DFT results

| crystal | symmetry | system | theory | remark | result |
|---|---|---|---|---|---|
| Ru | P63/mmc | cleavage through a sheet of As on Ru sites in the (0001) plane, 3.95 As per nm² or 1 per 4 primitive cells of the plane, neutral cell, cut between atomic planes 2.13 Å apart | PBEsol on rescaled r2SCAN geometries | not checked against measurements; may be of another magnetic state | relaxed work of separation (both faces together) 4.86 J/m² |
| the aqueous cleavage of the Si-O bond of SiF3-OSiH3 (a cluster model of SiO2) by F⁻ | - | 4 further explicit waters, etchant at 1 mol/L, associative path | PBE0-D3(BJ)/SMD//B3LYP-D4 | this method missed its lab check | Gibbs energy of the first intermediate relative to the separated reactants (adduct, 25 °C) -26.7 kJ/mol; Gibbs energy of the second transition state relative to the separated reactants (Si-O forms, 25 °C) -4.7 kJ/mol; Gibbs energy of the second intermediate relative to the separated reactants (adduct, 25 °C) -21.7 kJ/mol; Gibbs energy of the third intermediate relative to the separated reactants (adduct, 25 °C) 7.4 kJ/mol; Gibbs energy of the fourth intermediate relative to the separated reactants (adduct, 25 °C) -3.6 kJ/mol; Gibbs energy of the fifth transition state relative to the separated reactants (Si-O breaks, 25 °C) 0.4 kJ/mol |
| reaction N2H4* → 2 NH2* on Rh(111) precovered with 1.9 (MeCp) per nm² | - | surface cell area 1.57 nm² | harmonic transition-state theory on RPBE//rev-vdW-DF2 | any barrier to entering the layer is left out | log10 of the reaction probability per collision from the gas (300 °C, if the layer doesn't block it) -6.5 |
| clean Ir(111) | - | band of the C-O stretch of CO bonded to Co and Ir (one mode per cell) at the reacting site after the step CoCp(CO)2 → Co(C5H5)(CO)* + CO*, cell area 1.0 nm² | DFT (PBEsol) | the product may have lower forms | mean length of the stretching bonds 1.185 Å |
| wurtzite GaN | P63mc | B on Ga's site next to Mn on Ga's site, charge 0, C1 symmetry, local vibrational mode: the highest of 9 | RPBE at r2SCAN's lattice | may lie within the host's longitudinal optical band | harmonic wavenumber 779 cm-1 |
| the reaction Ru(EtCp)2(g) + 5/6 [AlH(CH3)2]3(g) → RuAl(s) + 3/2 AlH2(CH3)(g) + 2 cyclo[C(CHCH3)CHCHCHCH](g) + 7/4 C2H4(g) + 5/2 H2(g) | - | - | rev-vdW-DF2 | this method missed its lab check, putting depositions too far uphill | electronic reaction energy 5.37 eV; reaction free energy with each gas at 1 bar (200 °C) 0.57 eV; reaction free energy with each gas at 1 bar (300 °C) -0.27 eV; reaction free energy with each gas at 1 bar (400 °C) -1.10 eV |
| ferroelectric orthorhombic hafnium oxide | - | complex formed by the O vacancy and Si at the Hf position, charge +1, spin 1/2, on the O site with 4 Hf at a mean 2.18 Å, about C1 symmetry, nucleus: O with 3 Hf at 2.04 to 2.14 Å, 5.08 Å from the atom with the most spin | r2SCAN on HSE06 geometries | the electron may be partly the host's own | quadrupole coupling eQVzz/h of ¹⁷O 1.91 MHz; net spin on the atom (in its Voronoi cell) 0.013 electrons |
| amorphous In-Ga mixed oxide with a molar In-to-Ga ratio of 2:1 | - | Ga atom (neighbours O at 1.80, 1.80, 1.86 and 1.88 Å; nearest metal In at 2.91 Å; 2.94 Å from the defect) at an O vacancy (charge +2; the missing O was bonded to 1 In and 2 Ga; nearest metals Ga at 2.6 Å, In at 2.7 Å, In at 2.9 Å, Ga at 2.9 Å and Ga at 3.5 Å) | r2SCAN meta-GGA | not checked against measurements; a learned potential made the glass; includes a lasting rearrangement of the glass; without the cell's charged background, about 0.2 eV higher per unit of positive charge; with the core hole its sign may differ | initial-state Ga 1s binding-energy shift (relative to its element's mean in the defect-free film) -0.23 eV; initial-state Ga 1s binding-energy shift (relative to the same atom without the defect) -0.41 eV |
| beta-Ga2O3 | C2/m | Sb on Ga's site, charge +1, spin 1/2, on the Ga site with 6 O at a mean 2.00 Å, about Cs symmetry, nucleus: Ga with 4 O at 1.82 to 1.89 Å, 3.51 Å from the atom with the most spin, mean of 3 alike | PBEsol on HSE06 geometries | this charge is never the stable one | quadrupole coupling eQVzz/h of ⁶⁹Ga 20.6 MHz; net spin on the atom (in its Voronoi cell) 0.005 electrons |
| the reaction Ni(CO)4* → Ni(CO)3* + CO* on Ni-terminated δ-Ni2Si(100) (axes b < a < c) precovered with 13.4 Si per nm² | - | 1.05 nm² cell | rev-vdW-DF2 | this method missed its lab check on clean surfaces' barriers; the surface itself rearranges | activation barrier from the adsorbed reactant 0.47 eV |
| HfZrO$_{4}$ (HZO) | Pc | complex formed by interstitial H and Al at the Zr position, total magnetic moment 1 μB for q = +1 and 0 μB for q = 0 | DD-r2SCAN | the same atoms are lower as another defect; the host also self-traps holes; from an extrapolated curve; such barriers missed their lab check, and real ones can be far lower | classical capture barrier from the configuration-coordinate curves (hole capture at charge 0) 0.04 eV; Marcus capture barrier (hole capture at charge 0) 0.04 eV |
| MoSi$_{2}$ (molybdenum disilicide) | I4/mmm | Cr solute, rich limits from the elemental reference phases or the onset of spontaneous vacancy formation, neglecting secondary compound phases | r2SCAN meta-GGA | this method missed its lab check; may not be converged with the cell's size; this route is in doubt | equilibrium activation energy of diffusion by Mo vacancies, from its most stable site (Mo-rich) 10.34 eV; equilibrium activation energy of diffusion by Mo vacancies, from its most stable site (Si-rich) 8.92 eV |
| near-interfacial V_O defect with one S atom added, a-ZrO$_{2}$ on a-Al$_{2}$O$_{3}$ | - | 0.1 Å deep in a-Al$_{2}$O$_{3}$, measured from interface 1 | TASK | one site in one model; the same calculation in HSE06 missed its lab check | transition level above valence band of amorphous ZrO2 (+2/0) 1.56 eV |
| (La, W)-codoped t-HfO$_{2}$ (P42/nmc) with dopants on 6.25% and 3.12% of cation sites, respectively | - | stress-free, Hf$_{29}$La$_{2}$WO$_{64}$ SQS supercell, one configuration | DFT-LDA | not checked against measurements; the tetragonal cell is distorted, and is tetragonal only on average | mean optical permittivity 5.28 |
| SiC | F-43m | C vacancy at the C core of the 90° Shockley partial, Burgers vector 1/6⟨112⟩, line along ⟨110⟩, glide plane (111), core structure: glide set, with the double-period reconstruction, one defect per 12.3 Å of line | r2SCAN meta-GGA | this method missed its lab check in Si | binding energy to the dislocation (positive if they attract, Fermi level 0.52 eV above the valence band) 1.88 eV; binding energy to the dislocation (positive if they attract, Fermi level 1.72 eV above the valence band) 3.68 eV |
| interstitial H$_{2}$ in amorphous Ga-Zn-O (Ga:Zn = 2:1) | - | - | HSE06 hybrid DFT | a learned potential made the glass; not checked against measurements | standard deviation over sites beside voids of the lowest single-hop barrier (charge 0, H2 moves to another place) 0.38 eV |
| Si2N2O | Cmc21 | vanadium (V, which isn't a vacancy) on Si's site, net spin 0 μB at charge +1 and 1 μB at charge 0 | r2SCAN meta-GGA | such energies were too low in their lab check | vertical emission energy if radiative (electron capture at charge +1) 3.40 eV; vertical photoionization energy (electron release from charge 0) 5.05 eV; vertical emission energy if radiative (hole capture at charge 0) 0.58 eV; vertical photoionization energy (hole release from charge +1) 2.23 eV |
| freestanding ($\bar{1}$11)-oriented monoclinic ZrO$_{2}$ (P21/c) thin film with a thickness of 6 cation layers | - | with 2 H2O taken up on each face, doped with 1 Ti for Zr per 44 Å² cell, dopants in the outermost cation layer | LDA on r2SCAN+rVV10 geometries | the same calculation in r2SCAN+rVV10 missed its lab check | segregation energy from the film's middle (negative if favorable) -0.223 eV per Ti |
| w-aluminum nitride | - | Se at the N position, charge 0, spin 1/2, about Cs symmetry, nucleus: Al with 4 N at 1.88 to 1.92 Å, 3.27 Å from the atom with the most spin | PBEsol on HSE06 geometries | the isotropic part lacks core polarization | isotropic ²⁷Al hyperfine coupling a 57.8 MHz; axial ²⁷Al hyperfine coupling b (A∥ = a + 2b) 0.98 MHz |
| an extra Ni atom in amorphous HfSiO4 | - | charge +1, Fermi level at mid-gap, mean over cells' lowest sites | r2SCAN+rVV10 on r2SCAN geometries | not checked against measurements; a learned potential made the glass | solution energy (against bulk Ni) 0.91 eV; solution energy (against a free Ni atom) -3.94 eV |
| amorphous InGaZnO$_{4}$ with a surface OH density of 6.9 nm⁻² | - | surface Ga atom (bonded to 4 O; 1.7 Å below the adsorbate-free surface's top heavy atom) beside the adsorbed product of the step O-In(acac)2* + H2O → O-In(OH)(acac)* + Hacac (earlier: In(acac)3 binds at O-H and loses acac as Hacac), surface coverage 0.86 nm⁻² | HSE06 ΔSCF on r2SCAN+rVV10 geometries | its lab check passed, but had no case like this; one small patch, and a learned potential made the glass; the surface is metastable, as it has a lower form; its calibration, in a metal, may not carry over; the product may have lower forms | core-level Ga 2p3/2 binding energy (from the vacuum level of the adsorbate-free surface, calibrated to one measured line) 1121.67 eV |
| beta-silicon nitride | - | complex formed by Ti at the Si position and C at the Si position, spin magnetic moments of 0 and 1 μB in charge states -2 and -3, respectively, metastable in charge state -3 | HSE06 hybrid DFT | the spin is unsure; such barriers missed their lab check, and real ones can be far lower | classical capture barrier from the configuration-coordinate curves (electron capture at charge -2) 0.00 eV; Marcus capture barrier (electron capture at charge -2) 0.00 eV |
| Ru_3 supported on Si(100)(2×1)-H, two H per dimer (one on each dimer atom) | - | lowest-energy isomer located, incl. any surface reaction | r2SCAN+rVV10 | this method missed its lab check; an atom lies within the surface; the lowest form lies wholly beneath the top layer; it reacts with the surface, and a lower structure may well be missing | binding energy per atom against isolated adatoms (positive if bound) 0.40 eV; energy per atom relative to the bulk metal 1.27 eV |
| AuAl$_{2}$ (purple plague) | Fm$\bar{3}$m | interstitial Br diffusion, exposed to Br$_{2}$ at 1 bar, extrapolated from infinite dilution, ignoring compound formation | r2SCAN + harmonic transition-state theory | not checked against measurements; the lowest interstitial has a host atom off its site, which may take a high barrier to reach; in the undisturbed crystal it would dissolve less, bind to vacancies much more strongly and perhaps move faster; the barrier differs much at the rougher settings that chose the path; reaching this path from the most stable site may cost more | log10 of the permeability in atoms/(m s) (100 °C) -33.0; log10 of the permeability in atoms/(m s) (400 °C) -10.4; log10 of the permeability in atoms/(m s) (800 °C) 0.1 |